compound; symmetry; case; functional; remark; result
Ca₃Cu₈Ga₃; No. 2; neutral copper on the calcium site (Cu_Ca) (15-fold site), 28-site supercell, all Δμ = 0 relative to the elemental phases; r²SCAN; doubtful: it includes the strain energy of another functional's geometry; E_form 1.53 eV
Hf₂Ti₂N₃; No. 12; -; PBEsol; -; bulk modulus 230 GPa
Ba5Sr2Au2; P-3m1; -; MACE-MPA-0 (machine-learned potential); without LO-TO splitting; highest Γ-point phonon frequency 81 cm^-1
Ti2Si; P63/mmc; (11-20) surface, 8.8 Å film; HSE06; doubtful: it includes the strain energy of another functional's geometry; surface energy 2.10 J m-2
ZrNbNiSi₂; No. 12; -; r2SCAN-L; doubtful: it includes the strain energy of another functional's geometry; E_f -0.76 eV/atom
Cu₃Si; No. 12; bismuth atom occupying a silicon lattice site (Bi_Si), on 1 of 8 sublattice sites; HSE06; -; average DOS within approximately ±0.4 eV of the Fermi level 0.249 states/eV per atom
Hf₂ZrC₃; No. 139; (110) facet, 9.3-Å-thick slab; r²SCAN; -; average DOS within approximately ±0.2 eV of the Fermi level 0.142 states/eV per atom
Fe2Co3; R-3m; -; SevenNet-l3i5 (machine-learned potential); -; mean atomic volume 11.1 Å³/atom
SrTe₃; No. 113; -; PBEsol; -; bulk modulus 36 GPa
CaSn2; -; (10-10) film, about 12 Å thick, with Ga for the outermost Sn; r²SCAN; doubtful; average DOS within approximately ±0.2 eV of the Fermi level 0.345 states/eV per atom
Fe2Ni10AsP; I4/mmm; -; PBEsol+DMFT; -; "maximum dynamically screened moment of a d shell in the paramagnetic state 2.730 μ_B; largest instantaneous d-shell magnetic moment 2.893 μ_B"
Ti₃SnC; No. 221; -; PBEsol+DMFT; -; "maximum dynamically screened moment of a d shell in the paramagnetic state 0.242 μ_B; largest instantaneous d-shell magnetic moment 1.630 μ_B; mass enhancement m*/m 1.276"
ScGe₂TaO₈; No. 119; neutral hydrogen interstitial (Hᵢ), cell size N_atoms = 24; r2SCAN+rVV10; -; total magnetic moment per cell 1 μ_B
K2SnBr4; C2/m; (001) surface, 15.7 Å film; HSE06; -; EA 2.55 eV
La₆SbTe₃S₂; No. 12; selenium atom occupying a sulfur lattice site (Se_S), on 1 of 6 sublattice sites; r2SCAN+D4; -; energy of substitution 0.39 eV
Ru₂Ir₃Co₂; No. 12; (001) facet, 15.6-Å-thick slab; PBEsol; -; "average DOS within approximately ±0.2 eV of the Fermi level 1.338 states/eV per atom; spin polarization near the Fermi level -11.35 %; highest spin magnetic moment among all atomic sites 1.511 μ_B"
YCu4; I4/mmm; (001) surface, 4.4 Å film; HSE06; doubtful; average DOS within approximately ±0.2 eV of the Fermi level 0.431 states/eV per atom
Sc₆IrO₁₂; No. 148; -; PBEsol; doubtful; electron effective mass 2.41 m₀
La₂Ni₃PtSi₄; No. 115; -; r2SCAN+rVV10; -; average DOS within approximately ±0.4 eV of the Fermi level 0.528 states/eV per atom
ordered Ta₀.₅Nb₀.₅W₂; No. 164; (11-20) facet, 9.0-Å-thick slab; r2SCAN+SOC; -; WF 4.70 eV
Ga3PAs2; C2221; (110) surface, 5.3 Å film; WC; doubtful: the cells may differ in a second way, such as a distortion that only some of them made, so their differences needn't come from the stated change; ionization potential (IP) 4.71 eV
Cu2CdGeSSe3; P1; Na substituting for Cd, 1 in 5; HSE06; doubtful: the k-mesh, or the interpolation on it, may be too coarse; energy of substitution 0.17 eV
Sc₈RuCu₂; No. 12; (110) facet, 8.9-Å-thick slab; HSE06; -; calculated bandgap 0.00 eV
Cr₂C; No. 166; (11-20) facet, 6.9-Å-thick slab; PBEsol; -; "average nearest-neighbor distance 1.899 Å; slab thickness between the outermost nuclei 5.682 Å; shortest interatomic contact 1.869 Å"